Simulation summary

We ran HSE06 on r2SCAN+rVV10 geometries on monoclinic (P21/c) ZrO2 with Al on 3.12% of the cation sites, Sc on 3.12% of the cation sites and compensating vacancies on 1.56% of the O sites (stress-free, one quasi-random Zr30AlScO63 cell) (remark: not checked against measurements) and found that its offset of the highest occupied level from that of the polar Pca2_1 phase, aligned at the anions is -0.01 eV and its conduction band minimum relative to that of the polar Pca21 phase (aligned at the anions) is 0.09 eV. We ran ωB97M-V//ωB97X-D3(BJ) on the gas-phase dissociation SnMe(NMe2)2⁺ → Sn(NMe2)2⁺ + CH3 (remark: not checked against measurements) and found that its dissociation energy (T = 0 K) is 2.01 eV. We ran ωB97M-V//ωB97X-D3(BJ) on gaseous AsH2(NCO) (name: (isocyanato)arsine) and found that its weight of As-centered 4p orbitals in the vertical-ionization hole orbital is 39 %, its weight of N-centered 2p orbitals in the vertical-ionization hole orbital is 26 %, its weight of O-centered 2p orbitals in the vertical-ionization hole orbital is 12 %, its weight of As-centered 4s orbitals in the vertical-ionization hole orbital is 11 %, its weight of H-centered 1s orbitals in the vertical-ionization hole orbital is 7 % and its r_rms of the orbital vacated on vertical ionisation is 1.9 Å. When the gas-phase protolysis MoO2Cl2 + HI → MoO2ClI + HCl is calculated with ωB97M-V//ωB97X-D3(BJ), the κ_Eckart (highest TS, 100 °C) is 1.3, the κ_Eckart (highest TS, 200 °C) is 1.2, the κ_Eckart (highest TS, 300 °C) is 1.1 and the κ_Eckart (highest TS, 400 °C) is 1.1. We ran r2SCAN-D4//PBE0-D3(BJ) on the gas-phase reaction ZrCp2Me2 + HF → ZrCp2MeF + CH4 (remark: not checked against measurements; the reactants first form a complex; the barrier from the reactants' complex may be much higher) and found that its HTS − ΣH(separated reactants) at 298 K, one step is -18.8 kJ mol⁻¹. We ran r2SCAN meta-GGA on an In atom (bonded to 5 O and 1 H; to 5 O without the defect; 1.97 Å from the defect) at an O vacancy holding one H (charge +1; as H on metal; the missing O was bonded to 2 In and 1 Ga; nearest metals Ga at 1.9 Å, In at 2.2 Å, In at 2.4 Å, Ga at 3.0 Å and Ga at 3.4 Å) in a-In-Ga-O (cation ratio In:Ga = 1:2) (remark: not checked against measurements; a learned potential made the glass; without the cell's charged background, about 0.2 eV higher per unit of positive charge; with the core hole its sign may differ) and found that its In 1s binding energy shift without final-state effects, relative to the In average in the defect-free film is 0.77 eV and its change in the atom's initial-state In 1s binding energy on introducing the defect is 0.66 eV. We ran ωB97X-D3(BJ) on gaseous CHBrI2⁺ (doublet, rearranged, cation of: bromodiiodomethane) and found that its distance between C and H is 1.084 Å, its distance between C and Br is 1.871 Å and its closest C-I distance is 2.119 Å. When an O atom (neighbours Ga at 2.02 Å (which has 5 O), Zn at 2.05 Å (4 O), In at 2.14 Å (6 O), Zn at 2.15 Å (5 O); 2.64 Å from the defect) at interstitial H (charge 0; as H on metal; nearest metals Zn at 1.8 Å, Ga at 2.2 Å, In at 3.2 Å, In at 3.3 Å and Ga at 3.3 Å) in amorphous In-Ga-Zn oxide (In:Ga:Zn = 1:2:1) is calculated with LAK on r2SCAN geometries (remark: a learned potential made the glass; the structure isn't a minimum in HSE06; this form is never the stable one in HSE06), the integrated s spin density within the atom's PAW sphere is 0.002 electrons and the on-site p spin magnetisation within the PAW radius is 0.059 electrons. We ran r2SCAN+rVV10 on tetragonal (P42/nmc) Hf0.5Zr0.5O2 with Si on 3.12% of the cation sites (stress-free, one quasi-random Zr16Hf15SiO64 cell) (remark: not checked against measurements) and found that its calculated band-gap energy (counting any defect levels) is 4.8 eV. We ran HISS + transition-state theory with a kT/h prefactor on a near-interface Si dangling bond with three N back-bonds at Si3N4 on both polar faces of Al0.25Ga0.75N (5.1 Å into the amorphous Si3N4 from interface 2, the N face, (000-1), of Al0.25Ga0.75N against Si3N4, total charge 0, reaction: Si• + HF → Si-F + H) (remark: one path at one site in one model; a higher saddle may be missing; more than one step, with one saddle converged; not checked against measurements) and found that its log10 kr (s⁻¹, ZPE-corrected, T = 125 °C) is 2.6 and its log10 kr (s⁻¹, ZPE-corrected, T = 400 °C) is 7.0. When randomly placed H atoms on N sites in TaN (tantalum(III) nitride) in Fm-3m, cubic (2.9 per 100 lattice sites, or 6% of the N sites) is calculated with r2SCAN on PBEsol geometries (remark: the perfect host distorts too), the approximate Ta share of the projected DOS at the Fermi level is 88 %, the approximate N share of the projected DOS at the Fermi level is 12 % and the approximate H share of the projected DOS at the Fermi level is 0.0 %. When BH2(ads) → BH(ads) + H(ads) on the W(110) surface is calculated with RPBE//rev-vdW-DF2 (remark: not checked against measurements), the ΔE of reaction with adsorbates at infinite separation is -0.06 eV. When the gas-phase dissociative electron attachment e⁻ + GeHMe → GeH + CH3⁻ is calculated with ωB97M-V//ωB97X-D3(BJ) (remark: not checked against measurements), the thermochemical reaction threshold ΔE(0 K) is 2.64 eV. When Zn_Si in NiSi2(111) (Si termination, depth 1.4 Å) is calculated with rev-vdW-DF2, the h_Zn above the clean-surface top atomic plane is -1.48 Å, the Zn off-centering distance is 0.04 Å, the Zn–Ni NN distance is 2.43 Å, the Zn–Si NN distance is 2.65 Å, the Bader charge on Zn is 0.27 e and the largest shift in a host atom's position is 0.13 Å. When SiHBr2* → SiHBr* + Br* on the Si-terminated tetragonal MoSi2(112) surface is calculated with rev-vdW-DF2 (remark: this method missed its lab check; the saddle is mainly another motion than the bond's breaking), the activation energy (Ea) relative to the adsorbed reactant state is 0.12 eV. When the reaction Sr-O + H2O → Sr-OH + H-O of one molecule with one Sr-O bond in vitreous SrTiO3 (at one 2.59 Å bond picked as typical, with the attacked Sr bonded to 7 O, and the leaving O to 1 Ti and 3 Sr at angles of 106°, 110° and 118° to the bond) is calculated with PBE0-D3(BJ) on r2SCAN+rVV10 geometries (remark: a learned potential made the glass), the calculated Γ-point band gap of the cell before the molecule is introduced is 5.50 eV and the calculated Eg (supercell, Γ, pre-reaction complex) is 5.47 eV.